Calculations on a layer of O atoms adsorbed on stepped Rh(211) (O coverage of 9.9 atoms/nm²) with BEEF-vdW on rescaled rev-vdW-DF2 geometries (remark: the same calculation in rev-vdW-DF2 missed its lab check on pure metals) yield an average adsorption energy per O atom relative to H2O(g) − H2(g), negative if exothermic of 0.78 eV. With BEEF-vdW on rescaled rev-vdW-DF2 geometries, we obtain for a layer of atomic O on the TiN(100) surface (O coverage of 9.8 atoms/nm²) (remark: the same calculation in rev-vdW-DF2 missed its lab check on pure metals; metastable, as a structure with a displaced host atom lies over 1 eV lower) an average adsorption energy per O atom relative to H2O(g) − H2(g), negative if exothermic of 0.42 eV.